| Formula | Space group | System | Functional | Mean distance to the nearest neighbour [Å] | Distance between the film's outermost nuclei [Å] | Shortest distance between two atoms [Å] |
|---|---|---|---|---|---|---|
| Cd3MgZn2O6 (10-10) surface | P31m | 15.2 Å film | r2SCAN | 1.996 | 13.99 | 1.864 |